DFT results

Hf3 Rh2 Ru1 (P4/mmm, #123) by MACE-MPA-0 (machine-learned potential) (remark: without LO-TO splitting) → highest phonon wavenumber at q = 0 (without LO–TO splitting) 159 cm⁻¹
Cr1 Mo1 N4 V2 (P3m1, #156), P3m1 configuration, 4% heteroatomic pairs by AM05 → density of states within about 0.4 eV of the Fermi energy 0.438 states/eV per atom
As1 Ca1 (P-62m, #189), +1% uniaxial deformation along [0001] by DFT-r2SCAN (remark: doubtful: the gap is so narrow that the bands may be crossed or inverted) → theoretical E_g^dir 1.111 eV
Al3 Nb1 Ni2 (P4/mmm, #123) by PET-OMat-S (machine-learned potential) → modulus of rigidity (Hill average) 81.64 GPa, Hill-averaged Young's modulus 208.4 GPa, elastic stiffness constant C11 258.6 GPa, elastic stiffness constant C12 89.15 GPa, elastic stiffness constant C13 126.0 GPa, elastic stiffness constant C33 200.5 GPa
rock-salt baria (Fm-3m, #225) by WC → hole eff. mass (directional harmonic avg.) 0.999 mₑ
La1 O6 Sr2 Ta1 (R-3, #148) by vdW-DF-C09 → electron band mass 0.66 mₑ
Co8 Ge1 (I4/mmm, #139) by PET-OMat-S (machine-learned potential) → elastic stiffness constant C44 114.9 GPa, ν_VRH 0.282, longitudinal wave speed c_L in a polycrystal 5.533 km/s, v_t (polycrystal) 3.046 km/s, Debye temperature (elastic) 453.0 K
CoRuCu10 (Cm), Imm2 order by HSEsol (remark: doubtful: it includes the strain energy of another functional's geometry) → ΔE relative to the Cm configuration -8.072 meV atom⁻¹
zirconium disulphide (ZrS2), 2D sheet by DFT-r2SCAN → ionization energy 6.80 eV
C3 Mo2 Ta4 (P3m1, #156) by DFT-HSE06 → bulk modulus 285 GPa
TiCo6Si5 (Cmmm) by DFT-PBEsol → first-shell Ti bond distance (max.) 2.800 angstrom
Hf6C2B (P-31c) by DFT-r2SCAN → density of states within about 0.4 eV of the Fermi energy 0.649 states/eV per atom, relative energy taking the P-31m atomic ordering with 67% unlike-species pairs as zero 2.257 meV atom⁻¹